DFT results

rutile GeO2 (space group P42/mnm), B on O's site
functional: r2SCAN
distance from the B atom to its nearest neighbour, O (charge +5): 1.47 Å
displacement of the B atom from the lattice site (charge +5): 1.73 Å
distance from the B atom to its nearest neighbour, O (charge +4): 1.48 Å
displacement of the B atom from the lattice site (charge +4): 1.74 Å
distance from the B atom to its nearest neighbour, O (charge +3): 1.44 Å
displacement of the B atom from the lattice site (charge +3): 1.96 Å

the gas-phase dissociation Zr(SiCl3)Cl3⁻ → ZrCl3⁻ + SiCl3
functional: ωB97M-V//ωB97X-D3(BJ)
remark: not checked against measurements; a ground state's spin is unsure
dissociation energy at 0 K: 3.51 eV

OsSiTi (space group Ima2), r2SCAN structure, axes c < a < b
functional: PBEsol
ballistic conductance per area (across the (111) plane): 0.227 ×10¹⁵ S/m²

ligand-exchange pathway from MoOCl3 + BH3 to MoH(O)Cl2 + BH2Cl in the gas phase
functional: ωB97M-V//ωB97X-D3(BJ)
remark: not checked against measurements
reaction enthalpy at 298 K: -18.0 kJ/mol
Gibbs energy of reaction at 100 °C and 1 bar: -23.1 kJ/mol
Gibbs energy of reaction at 200 °C and 1 bar: -24.8 kJ/mol
Gibbs energy of reaction at 300 °C and 1 bar: -26.6 kJ/mol
Gibbs energy of reaction at 400 °C and 1 bar: -28.4 kJ/mol

HfO4Si (space group I4_1/amd), hydrogen interstitial complexed with a nitrogen dopant on an oxygen site (H(i)–N(O)), charge +2, C1 symmetry
functional: RPBE at r2SCAN's lattice
distance H···O (to the nearest acceptor that the defect's H faces): 1.966 Å
bond length N-H (at the defect): 1.035 Å

the gas-phase dissociative electron attachment e⁻ + GaF3(py) → GaF2(py)⁻ (as loosely held pieces) + F, py: pyridine
functional: B2GP-PLYP-D3(BJ)//ωB97X-D3(BJ)
remark: not checked against measurements
thermochemical threshold energy at 0 K: 3.55 eV

a-In–Ga–Zn–O with cation ratio In:Ga:Zn = 1:1:4, Zn atom (bonded to 4 O; 3.08 Å from the defect) at interstitial H (charge -1; as H on metal; nearest metals Zn at 1.7 Å, In at 2.0 Å, Zn at 2.4 Å, Zn at 3.1 Å and Ga at 3.3 Å)
functional: r2SCAN
remark: not checked against measurements; a learned potential made the glass; usually not the lowest form at this charge; without the cell's charged background, about 0.2 eV higher per unit of positive charge; with the core hole its sign may differ
initial-state Zn 1s binding-energy shift (relative to its element's mean in the defect-free film): -0.11 eV
initial-state Zn 1s binding-energy shift (relative to the same atom without the defect): -0.07 eV

cubic diamond (C), substitutional antimony (Sb(C)), in its lowest form at each charge
functional: HSE06
transition level above valence band (+1/0): 5.18 eV
pressure coefficient of the transition level's height above the valence band (+1/0): 5 meV/GPa
pressure coefficient of the transition level's depth below the conduction band (+1/0): 1 meV/GPa